Calculated properties

## tetragonal TiIr₂In (I4/mmm), neutral N interstitial defect, 32 atoms per supercell, pure elements as reference
DFT-r2SCAN results
defect formation enthalpy ΔHf: 1.7 eV

## In6P2AsSb3 (Pmm2), neutral Sb vacancy (site 3 of 3), 24-atom cell, from the pure elements
DFT-r2SCAN results
defect formation enthalpy ΔHf: 2.3 eV

## Ca2RhPd3Ge4 (P-4m2), neutral Pd vacancy (4-fold site), 40-atom cell, from the pure elements
DFT-HSE06 results
remark: doubtful: it includes the strain energy of another functional's geometry
defect formation enthalpy ΔHf: 1.9 eV

## monoclinic Cs₂BeO₂ (C2/m), neutral Cs vacancy (5-fold site), 30 atoms per supercell, pure elements as reference
DFT-r2SCAN results
defect formation enthalpy ΔHf: 3.0 eV

## trigonal TlGeSbBr₆ (P312), neutral H interstitial defect, 27 atoms per supercell, pure elements as reference
DFT-r2SCAN results
defect formation enthalpy ΔHf: 2.2 eV

## tetragonal Fe₅GaAl₂ (I4/mmm), neutral Al vacancy, 32 atoms per supercell, pure elements as reference
PET-OMat-S (machine-learned potential) results
defect formation enthalpy ΔHf: 2.2 eV

## tetragonal Y₂FeAl₄Ge₂ (I4/mmm), neutral Ge on the Al site, 36 atoms per supercell, pure elements as reference
DFT-HSE06 results
remark: doubtful: it includes the strain energy of another functional's geometry
defect formation enthalpy ΔHf: 0.2 eV

## Ga6N3P2As (Pm), neutral Li interstitial, 24-atom cell, from the pure elements
N12 results
remark: doubtful: it includes the strain energy of another functional's geometry
defect formation enthalpy ΔHf: 0.5 eV

## cubic Y₂RuNi (Fm3̄m), neutral Y vacancy, 32 atoms per supercell, pure elements as reference
DFT-r2SCAN results
defect formation enthalpy ΔHf: 3.9 eV

## triclinic Cd₇HgS₄Se₄ (P1), neutral S vacancy (site 2 of 4), 32 atoms per supercell, pure elements as reference
r2SCAN+D4+SOC results
remark: doubtful: it includes the strain energy of another functional's geometry
defect formation enthalpy ΔHf: 2.5 eV

## rhombohedral NiAl₆ (R3̄), neutral Al vacancy, 63-atom host supercell, Ni-rich regime
OFR2 results
remark: doubtful: it includes the strain energy of another functional's geometry
defect formation enthalpy ΔHf: 0.6 eV

## hexagonal EuCuSb (P6₃/mmc), neutral Sb on the Cu site, 24 atoms per supercell, pure elements as reference
DFT-PBEsol results
defect formation enthalpy ΔHf: 1.0 eV

## Ba2Pd6GaAs (R-3m), neutral Ga interstitial, 30-atom cell, from the pure elements
DFT-HSE06 results
remark: doubtful: it includes the strain energy of another functional's geometry
defect formation enthalpy ΔHf: 0.8 eV

## hexagonal La₂CuZnSi₂ (P6̄m2), neutral Si on the Cu site, 24 atoms per supercell, pure elements as reference
TM results
remark: doubtful: it includes the strain energy of another functional's geometry
defect formation enthalpy ΔHf: -1.4 eV

## Ba4Ag2O (P21/m), neutral Ba vacancy (14-fold site), 28-atom cell, from the pure elements
PET-OMat-S (machine-learned potential) results
defect formation enthalpy ΔHf: 1.5 eV

## Hf5Zn3 (P4/mmm), neutral Hf vacancy (14-fold site), 32-atom cell, Hf-rich
MS-B86bl results
remark: doubtful: it includes the strain energy of another functional's geometry
defect formation enthalpy ΔHf: 2.0 eV

## tetragonal CaLa₆Te₈ (I4/mmm), neutral H interstitial defect, 30 atoms per supercell, pure elements as reference
DFT-r2SCAN results
defect formation enthalpy ΔHf: 0.0 eV

## monoclinic RbTi₅Se₈ (C2/m), neutral Ti self-interstitial, 28 atoms per supercell, pure elements as reference
rev-vdW-DF2 results
remark: doubtful: it includes the strain energy of another functional's geometry
defect formation enthalpy ΔHf: -0.2 eV

## hexagonal Hf₂GeSb (P6₃/mmc), neutral Sb on the Ge site, 32 atoms per supercell, pure elements as reference
optB88-vdW results
remark: doubtful: it includes the strain energy of another functional's geometry
defect formation enthalpy ΔHf: 0.8 eV

## trigonal Ta₂NbMoCo₈ (P3m1), neutral Co vacancy (site 1 of 4), 36 atoms per supercell, pure elements as reference
DFT-r2SCAN results
remark: doubtful: it includes the strain energy of another functional's geometry
defect formation enthalpy ΔHf: 1.5 eV

## VWRu6 (P-6m2), neutral W-on-Ru antisite (site 2 of 2), 24-atom cell, from the pure elements
DFT (LDA) results
remark: doubtful: it includes the strain energy of another functional's geometry
defect formation enthalpy ΔHf: 0.0 eV

## HfZr₂TiS₈, neutral S vacancy (site 1 of 8) in a sheet, 36 atoms per supercell, pure elements as reference
r2SCAN+D3(BJ) results
remark: doubtful: it includes the strain energy of another functional's geometry
defect formation enthalpy ΔHf: 3.2 eV

## triclinic Cd₂HgZn₅S₈ (P1), neutral Zn vacancy (site 4 of 5), 32 atoms per supercell, pure elements as reference
DFT-HSE06 results
remark: doubtful: it includes the strain energy of another functional's geometry
defect formation enthalpy ΔHf: 5.3 eV

## tetragonal TlCdF₂Cl (P4mm), neutral H interstitial defect, 30 atoms per supercell, pure elements as reference
DFT-HSE06 results
remark: doubtful: it includes the strain energy of another functional's geometry
defect formation enthalpy ΔHf: 2.2 eV

## monoclinic Cd₃Zn₂S₂Te₃ (Cm), neutral H interstitial defect, 30 atoms per supercell, pure elements as reference
DFT-HSE06 results
remark: doubtful: it includes the strain energy of another functional's geometry
defect formation enthalpy ΔHf: 1.4 eV

## monoclinic Nb₅GaSb₂ (C2/c), neutral Nb on the Sb site, 32 atoms per supercell, pure elements as reference
DFT-r2SCAN results
defect formation enthalpy ΔHf: 1.5 eV

## tetragonal Pd₁₄AuBi (P4/mmm), neutral Au on the Pd site (site 4 of 5), 32 atoms per supercell, pure elements as reference
DFT-HSE06 results
remark: doubtful: it includes the strain energy of another functional's geometry
defect formation enthalpy ΔHf: -0.3 eV

## Sc6In2O (Fm-3m), neutral O vacancy, 36-atom cell, from the pure elements
DFT (LDA) results
remark: doubtful: it includes the strain energy of another functional's geometry
defect formation enthalpy ΔHf: 6.9 eV

## HfCoIn5 (P4/mmm), neutral Co vacancy, 28-atom cell, from the pure elements
SevenNet-0 (machine-learned potential) results
defect formation enthalpy ΔHf: 0.2 eV

## rhombohedral SnZrCl₆ (R3̄), neutral Sn vacancy, 32 atoms per supercell, pure elements as reference
DFT-PBEsol results
defect formation enthalpy ΔHf: 3.4 eV

## tetragonal HfTi₂Ge₂ (P4/mbm), neutral C interstitial defect, 30 atoms per supercell, pure elements as reference
PET-MAD-S 1.6 (machine-learned potential) results
defect formation enthalpy ΔHf: -0.1 eV

## orthorhombic HfTi₃Si₄ (Pmc2₁), neutral Ti vacancy (site 1 of 2), 32 atoms per supercell, pure elements as reference
DFT-r2SCAN results
defect formation enthalpy ΔHf: 3.5 eV